First-principles data

Within DFT-r2SCAN, InCo2Dy in Pmma, #51 (remark: 4f moments left out; the magnetic order is undecided) is found to have a net moment of 0.00 μB per atom.